Computed values

With SevenNet-l3i5 (machine-learned potential), we obtain for SnZrSiO6 (P2) (remark: without LO-TO splitting) a highest phonon wavenumber at q = 0 (without LO–TO splitting) of 1003 1/cm.